First-principles data

A Hf atom (bonded to 6 O at 2.01 to 2.22 Å; 4.2 Å from the defect's centre; 1.5 Å into the amorphous HfO2 from the interface) at interstitial O (charge -2; 0.3 Å into the amorphous SiO2 from the interface) in a stack of HfO2 on SiO2 (both amorphous) was studied in PBEsol ΔSCF on HSE06 geometries (remark: atoms' shifts narrowly missed their lab check; one small model of the interface; includes a wider rearrangement of the stack; atoms move off their sites; the frozen core made Hf's shifts 21% too large in test molecules), where its core-level Hf 4f binding-energy shift (relative to the same atom without the defect) equals -0.25 eV, its initial-state part of the Hf 4f shift (relative to the same atom without the defect) equals -0.28 eV and its final-state (screening) part of the Hf 4f shift (relative to the same atom without the defect) equals 0.03 eV.